Simulation summary

Crystal, Space group, Case, Theory, Remark, Result, expt.
GaAgSiS4, I-4, aluminum-on-silicon substitution (Al_Si), r²SCAN with HSE06 band edges, further charges may be stable, transition level above valence band (0/-1) 0.66 eV; transition level below conduction band (0/-1) 2.90 eV, -
Ba4TiN4, P-1, interstitial N, r²SCAN with HSE06 band edges, -, transition level above valence band (+1/0) 0.56 eV; transition level below conduction band (+1/0) 1.11 eV; transition level above valence band (0/-1) 0.96 eV; transition level below conduction band (0/-1) 0.71 eV, -
tilasite (CaMgAsO4F), -, "oxygen-site vacancy (V_O), 8f (0.18, 0.44, 0.92), growth conditions giving the lowest defect formation energy", r²SCAN with HSE06 band edges, further charges may be stable, formation energy with Fermi level in mid gap 0.67 eV, -
Mg2SrP2, P-3m1, "(0001) slab, Mg termination above P", r2SCAN meta-GGA, -, tensile surface stress averaged over directions 1.0 N/m, -
sillenite Bi12GeO20, -, "neutral germanium-site vacancy (V_Ge), at the Ge-rich extreme", r2SCAN meta-GGA, -, defect formation energy 7.72 eV, -
Ti3VC2, Imma, "(010) surface, ending in Ti over TiVC2", r2SCAN meta-GGA, -, tensile surface stress averaged over directions 1.3 N/m, -
A-type dysprosium oxide, -, Fe at the Dy position, r²SCAN with HSE06 band edges, 4f levels left out, transition level above valence band (0/-1) 2.76 eV; transition level below conduction band (0/-1) 2.99 eV; transition level above valence band (-1/-2) 4.81 eV; transition level below conduction band (-1/-2) 0.94 eV; transition level above valence band (-2/-3) 5.12 eV; transition level below conduction band (-2/-3) 0.63 eV, -
TiScTe4, P2/m, -, r²SCAN+rVV10, -, nearest neighbours (Ti–Te) 2.78 Å; nearest neighbours (Sc–Te) 2.87 Å, -
praseodymium oxytelluride (Pr2O2Te), I4/mmm, praseodymium-site vacancy (V_Pr), r²SCAN with HSE06 band edges, further charges may be stable, zero phonon line (electron capture at charge -2) 1.79 eV, -
monoclinic hafnium oxide, -, titanium-calcium pair (Ti_Hf–Ca_Hf), PBE0, -, binding energy (positive if they attract) (Ca_Hf(-2) + Ti_Hf(0) → Ca_Hf–Ti_Hf(-2)) 0.35 eV; binding energy (positive if they attract) (Ca_Hf(-2) + Ti_Hf(-1) → Ca_Hf–Ti_Hf(-3)) -0.31 eV, -
beta-rhenium tetrachloride, P2/c, "(010) slab, Cl termination above Cl", r²SCAN+rVV10, -, moment within spheres of topmost atoms (Re) 1.26 μB, -
Na2AgAs, Cmcm, "(001) surface, ending in half a plane of Na2As over Ag, from the bulk band edges", HSE06 hybrid DFT, -, electron affinity 2.49 eV, -
LaSe2, P21/c, "(100) surface, ending in Se over La, from the bulk band edges", r²SCAN+rVV10, -, electron affinity 4.83 eV, -
LiSr2Fe2N3, C2/c, "(010) surface, ending in 2 Sr over N, from the bulk band edges", r2SCAN meta-GGA, -, electron affinity 1.16 eV, -
Hf6C5, C2/m, "(010) surface, ending in half a plane of Hf2C over Hf2C2", r2SCAN meta-GGA, -, work function 2.96 eV, -
ordered Ga0.75Al0.25P, I-42m, phosphorus self-interstitial (P_i), r²SCAN with HSE06 band edges, -, transition level above valence band (+1/0) 1.12 eV; transition level below conduction band (+1/0) 1.17 eV; transition level above valence band (0/-1) 1.30 eV; transition level below conduction band (0/-1) 0.99 eV, -
ordered Bi2Se1.5S1.5, Pmc21, "antisite sulfur on the bismuth sublattice (S_Bi), site multiplicity 2, Wyckoff letter b, coordinates 0.5, 0.21, 0.65", r²SCAN+rVV10 with HSE06 band edges, further charges may be stable, transition level above valence band (+1/-1) 0.95 eV; transition level below conduction band (+1/-1) 0.73 eV, -
cubic yttrium oxide, Ia-3, arsenic-on-oxygen substitution (As_O), r²SCAN with HSE06 band edges, further charges may be stable, emission width at 300 K (hole capture at charge -1) 0.61 eV, -
platinum monoboride (PtB), I4/mmm, "(112) slab, B termination above 2 Pt", r2SCAN meta-GGA, -, work function 5.40 eV, -
rutile SnO2, P42/mnm, "(110) surface, ending in O over Sn2O2, from the bulk band edges", r2SCAN meta-GGA, -, electron affinity 6.48 eV, SnO2 (P42/mnm): electron affinity 4.8 eV
novgorodovaite (Ca2(C2O4)Cl2·2H2O), -, "(110) slab, Ca termination above OH", r2SCAN meta-GGA, -, surface energy 0.45 J/m², -
NbTiC2, R-3m, "(0001) slab, half a layer of Ti termination above C", r2SCAN meta-GGA, -, outer atoms move out from slab middle (Ti) -0.27 Å, -
CaCN2, R-3m, "Dy on Ca's site, in the growth that favours it most", r²SCAN with HSE06 band edges, further charges may be stable, formation energy with Fermi level at valence band top (charge +1) -2.00 eV; formation energy with Fermi level at valence band top (charge -1) 5.99 eV, -
Ba4MgC4N8F2, P21/c, "(100) slab, N termination above C", r2SCAN meta-GGA, -, surface energy 0.57 J/m², -
VCa2O4Cl, Pbcm, "antisite oxygen on the chlorine sublattice (O_Cl), growth conditions giving the lowest defect formation energy", r²SCAN with HSE06 band edges, -, formation energy with Fermi level in mid gap 1.66 eV, -
Y3O4Br, Cmcm, "fluorine-on-oxygen substitution (F_O), 4c site (0, 0.57, 0.25)", r²SCAN with HSE06 band edges, further charges may be stable, emission width at 300 K (hole capture at charge 0) 0.64 eV, -
MnLaSi2, Cmcm, Mo in dilute solid solution, r2SCAN meta-GGA, it replaces Mn, heat of solution at saturation 0.57 eV; change of volume 1.2 Å³ per solute atom; solute moment 0.3 μB, -
Ti3O3N2, Cmcm, "(010) slab, 2 O termination above 2 Ti, from the bulk band edges", HSE06 hybrid DFT, -, electron affinity 4.47 eV, -
ordered Hf0.5Zr0.5Se2, C2/m, "(100) slab, 2 Se termination above HfZr", r²SCAN+rVV10, -, surface energy 0.14 J/m², -
niobium trisulfide-I, P-1, "(001) slab, 2 S termination above 2 S and Nb", r²SCAN+rVV10, -, surface energy 0.17 J/m², -
silver hexaselenohypodiphosphate (Ag2PSe3), P212121, "oxygen-on-selenium substitution (O_Se), 4a position with (x, y, z) = (0.24, 0.2, 0.79)", r²SCAN with HSE06 band edges, -, transition level above valence band (0/-2) 1.40 eV; transition level below conduction band (0/-2) 0.48 eV, -
La5CaTe6, C2/m, "(131) slab, La5CaTe6 termination above La5CaTe6", r²SCAN+rVV10, -, tensile surface stress averaged over directions 1.2 N/m, -